Within RPBE, H2S adsorbed on Mo(110), with half a layer of O in threefold hollows (2×1) (coverage 0.89 per nm², intact) (remark: at best metastable, as a reacted form is lower in r2SCAN+rVV10) is found to have a shortest bond from adsorbate S to surface Mo of 2.74 Å.